DFT results

DFT-LDA gives B1 indium arsenide an electronic density of states near the Fermi level (within about 0.2 eV) of 0.583 states/eV per atom and a mean Fermi speed of 8.504 10⁵ m/s. GGA-PBEsol gives RuIrCu [P4/nmm] an electronic density of states near the Fermi level (within about 0.2 eV) of 0.753 states/eV per atom, a modulus of rigidity (Hill average) of 149.7 GPa, a polycrystalline Young's modulus (Hill) of 379.5 GPa, a second-order elastic constant C11 of 534.6 GPa, a second-order elastic constant C12 of 144.2 GPa and a second-order elastic constant C13 of 199.0 GPa. r2SCAN+rVV10 predicts that SrHfNiAs2 [I-4m2] (on the lattice of SrTiNiAs2) has an electronic density of states near the Fermi level (within about 0.2 eV) of 0.084 states/eV per atom. HSE gives WTaGeSi3 [Amm2] an electronic density of states near the Fermi level (within about 0.2 eV) of 0.198 states/eV per atom.